Simulation summary

According to GGA-PBEsol, orthorhombic TiW (space group Cmmm) (remark: without LO-TO splitting) has a top optical phonon of 241 cm⁻¹.

According to r²SCAN, orthorhombic TiCu<sub>5</sub> (space group Cmmm) has an energy of formation of 0.0 eV per atom.

At the GGA-PBEsol level, rhombohedral LiNCO (space group R-3) (remark: without LO-TO splitting) shows a top optical phonon of 2171 cm⁻¹.

At the GGA-PBEsol level, orthorhombic EuMg<sub>2</sub>Ag (space group Cmcm) shows a Poisson's ratio (Hill average) of 0.273, a longitudinal speed of sound in a polycrystal of 3.652 km/s, a transverse speed of sound in a polycrystal of 2.041 km/s and an elastic Debye temperature of 233.0 K.

At the vdW-DF-cx level, tetragonal Ni<sub>5</sub>PTe<sub>2</sub> (space group I4/mmm) (cell parameters taken from Ni<sub>5</sub>AsTe<sub>2</sub>) shows a density of states within about 0.2 eV of the Fermi level of 0.704 states/eV per atom.

According to vdW-DF-cx, orthorhombic CoPtSi<sub>2</sub> (space group Pmc2<sub>1</sub>) has an energy of formation of -0.6 eV per atom.

At the LDA (VWN) level, TiW2Sb (space group P42/mmc) shows a density of states within about 0.2 eV of the Fermi level of 0.529 states/eV per atom.

According to DFT-LDA, Cd2Be2S3Se (space group Amm2) has a computed smallest direct gap of 1.328 eV.

At the HSE12 level, MgSnSe2 (space group R-3m) shows a computed band gap of 0.9 eV.

According to DFT-LDA, MgLaNi2Sb2 (space group P-3m1) has an energy of formation of -0.7 eV per atom.

At the PET-OMat-S (machine-learned potential) level, trigonal ordered CGe<sub>3.5</sub>Si<sub>1.5</sub> (space group P3m1) shows a bulk modulus of 79 GPa.

According to HSE, Ag2InGaSeTe3 (space group P1) (at 4 GPa) has a lowest optical phonon at the zone centre (negative if imaginary) of 17.40 cm⁻¹.

At the GGA-PBEsol level, ScRhGaAl4 (space group P4/mmm) shows a volume of 17 Å³ per atom.

At the SevenNet-l3i5 (machine-learned potential) level, tetragonal ZrNi<sub>2</sub>Cu (space group I-4m2) (remark: without LO-TO splitting) shows a top optical phonon of 248 cm⁻¹.

According to rVV10, ZrV2S4Se2 (space group P-3m1) (-2.25% biaxial strain in the (0001) plane) has a strain normal to the (0001) plane of 1.486 %.

At the GGA-PBEsol level, Ba3Ti2O7 (space group Fmm2) (at 5 GPa) shows a static permittivity of 303.

At the HSE level, tetragonal Y<sub>3</sub>IrZn<sub>2</sub> (space group P4/mmm) shows a computed band gap of 0.0 eV.

According to HSE, Mg5S3SeTe (space group Imm2) (at 2 GPa) has a computed smallest direct gap of 2.939 eV.

According to r2SCAN+SOC, hexagonal Hf<sub>5</sub>TiS<sub>6</sub> (space group P-62m) (+2% (0001) biaxial strain) has a density of states within about 0.4 eV of the Fermi level of 0.134 states/eV per atom, an energy relative to the unstrained cell of 11.45 meV/atom and a mean in-plane stress, positive in tension of 5.351 GPa.

At the GGA-PBEsol level, tetragonal CsLiS (space group P4/nmm) shows an energy of formation of -1.2 eV per atom.

According to r²SCAN, trigonal LuAl<sub>2</sub>Si<sub>2</sub> (space group P-3m1) (-1.6% (0001) biaxial strain) has a volume of 19 Å³ per atom.

At the r2SCAN+rVV10 level, MgCuO2 (space group Cmme) shows a density of states within about 0.4 eV of the Fermi level of 0.270 states/eV per atom.

At the r2SCAN+D3(BJ)-ATM level, Cd3Zn2S4Se (space group R3m) shows a volume of 23 Å³ per atom.

According to r²SCAN, Na2SbInTe4 (space group P2/m) has an energy of formation of -0.6 eV per atom.

At the HSE level, chalcopyrite Ga<sub>0.5</sub>Al<sub>0.5</sub>As shows a computed smallest direct gap of 2.079 eV.

At the optPBE-vdW level, hexagonal SrAgSi (space group P6<sub>3</sub>/mmc) shows an energy of formation of -0.3 eV per atom.

According to r2SCAN+rVV10, hexagonal YTeH (space group P-6m2) (-2.4% strain applied along the [0001] axis) has an energy relative to the unstrained cell of 5.045 meV/atom and a uniaxial stress, positive in tension of -3.404 GPa.

At the r²SCAN level, rhombohedral CdZn<sub>6</sub>S<sub>7</sub> (space group R3m) shows a density of 4.254 g/cm³, a mean distance to the nearest neighbour of 2.342 Å, a lattice constant a of 3.850 Å, a lattice constant c of 66.51 Å and a mean distance from the S site to its 4 nearest neighbours of 2.366 Å.

According to BEEF-vdW, hexagonal Hf<sub>6</sub>NiSb<sub>2</sub> (space group P-62m) has an energy of formation of -0.5 eV per atom.

At the DFT-LDA level, rhombohedral YSc<sub>2</sub>AlN<sub>4</sub> (space group R-3m) (under 3 GPa) shows a volume of 11 Å³ per atom.

At the PBEsol+D3(BJ) level, Cd2HgZnSe3S (space group Pmm2) shows an energy of formation of -0.5 eV per atom.

At the GGA-PBEsol level, Sc4HfTiIn6 (space group I4/mmm) (+2.25% biaxial strain in the (001) plane) shows a lowest optical phonon at the zone centre (negative if imaginary) of 67.79 cm⁻¹.